DFT results

Task: estimate the r2SCAN+rVV10 result for the (11-1) surface of SrCaI4 (P2/c) (remark: perhaps lowered by a distortion).
Answer: surface energy γ 0.26 J/m2

Task: estimate the r2SCAN+U result for MoSi₂O₇ (Cm).
Answer: crystal density 2.81 g cm⁻³ and energy relative to competing phases 46 meV per atom

Task: estimate the r²SCAN result for Bi23RuO37 (P1).
Answer: crystal density 8.86 g cm⁻³, energy relative to competing phases 23 meV per atom and atomization energy per atom 3.94 eV atom⁻¹

Q: What does HSE give for β-bismuth arsenate?
A: The theoretical electronic band gap is 4.38 eV.

Task: estimate the r²SCAN result for Y₂ZrO₅ (Pnma).
Answer: formation energy per atom -3.81 eV atom⁻¹

Task: estimate the r2SCAN+rVV10 result for Cu₄Zr₃S₈ (P4₃32) (spin polarization neglected).
Answer: mean atomic volume 19.5 A^3/atom

Task: estimate the HSE result for RbScTeS (R3̄m).
Answer: theoretical electronic band gap 0.84 eV

Q: What does HSE give for cadmium germanium nitride (Pna2₁)?
A: The theoretical min. direct gap is 2.31 eV and the theoretical band gap including spin-orbit coupling is 2.31 eV.